DFT results

Calculations on a neutral Cd vacancy (next to 1 Se and 3 Te) in Cd5SSeTe3 (Cm) (30-atom cell, from the pure elements) with GGA-PBEsol yield an E_f of 2.3 eV.
Calculations on a neutral S-on-Pt antisite (site 2 of 2) in Pt2SnTiS8 (P2/m, #10) (24-atom cell, from the pure elements) with r²SCAN+rVV10 yield an E_f of 2.7 eV.
With HSE06, we obtain for a neutral vacant Au site (next to 4 Au, 3 Cu and 5 Pd) in CuAu4Pd3 (C2/m, #12) (32-atom cell, from the pure elements) (remark: doubtful: it includes the strain energy of another functional's geometry) an E_f of 1.3 eV.
With r²SCAN+SOC, we obtain for a neutral vacant Ta site (site 1 of 2) in V3Ta2HfC6 (P4mm, #99) (48-atom cell, from the pure elements) (remark: doubtful: it includes the strain energy of another functional's geometry) an E_f of 4.6 eV.
Calculations on a neutral vacant Ga site (next to 2 As and 2 Sb) in ordered In0.4Ga0.6As0.8Sb0.2 (Cm, #8) (30-atom cell, from the pure elements) with r²SCAN (remark: doubtful) yield an E_f of 3.0 eV.
Calculations on a neutral Cu interstitial in RbAuC2 (P4/mmm) (32-atom cell, from the pure elements) with HSE06 (remark: doubtful: it includes the strain energy of another functional's geometry) yield an E_f of 1.7 eV.
Calculations on a neutral Sn interstitial in Sn6Ge9Si (Cm) (32-atom cell, from the pure elements) with SevenNet-0 (machine-learned potential) yield an E_f of 1.2 eV.
Calculations on a neutral Pt-on-Au antisite in Pt5Au4 (I4/mmm) (27-atom cell, Pt-rich) with GGA-PBEsol yield an E_f of 0.2 eV.
Calculations on a neutral vacant O site in Zr5Ge3O (P63/mcm, #193) (36-atom cell, from the pure elements) with GGA-PBEsol yield an E_f of 5.1 eV.
Calculations on a neutral Li-on-Ca antisite (8-fold site) in Li4Ca3Si2N6 (C2/m) (30-atom cell, from the pure elements) with MACE-MPA-0 (machine-learned potential) yield an E_f of 1.3 eV.
With PET-OMat-S+D3(BJ) (machine-learned potential), we obtain for a neutral S-on-Se antisite (site 2 of 5) in ordered In0.375Ga0.625Se0.625S0.375 (P3m1, #156) (64-atom cell, from the pure elements) an E_f of -0.3 eV.
With HSE06, we obtain for a neutral Al-on-N antisite (site 1 of 2) in Al2Ti5N3 (R-3m, #166) (40-atom cell, from the pure elements) (remark: doubtful: it includes the strain energy of another functional's geometry) an E_f of 8.7 eV.
With MACE-MPA-0 (machine-learned potential), we obtain for a neutral P-on-Ge antisite in Rh2CaGeP (I4mm, #107) (25-atom cell, from the pure elements) an E_f of -0.1 eV.
Calculations on a neutral Sc interstitial in Sc6PtTe2 (P31m) (27-atom cell, from the pure elements) with r²SCAN+SOC (remark: doubtful: it includes the strain energy of another functional's geometry) yield an E_f of 3.4 eV.
Calculations on a neutral O interstitial in Ni3RuSi4 (R3, #146) (32-atom cell, from the pure elements) with GGA-PBEsol (remark: doubtful: this method may have relaxed the cell to another structure than the given one) yield an E_f of -0.3 eV.
Calculations on a neutral vacant N site (next to 5 Al and 1 Ti) in Al3TiN4 (I4/mmm, #139) (40-atom cell, from the pure elements) with HSE06 (remark: doubtful: it includes the strain energy of another functional's geometry) yield an E_f of 4.3 eV.